Simulation summary

Calculations on a Tc-on-Al substitution (Tc_Al) in wurtzite AlN (charge +1, spin 1/2, about Cs symmetry, nucleus: Al with 4 N at 1.86 to 1.95 Å, 2.93 Å from the atom with the most spin) with HSE06 (remark: the isotropic part lacks core polarization) yield a principal ²⁷Al hyperfine value (smallest in size) of 26.5 MHz, a principal ²⁷Al hyperfine value (middle in size) of 27.3 MHz and a principal ²⁷Al hyperfine value (largest in size) of 33.8 MHz.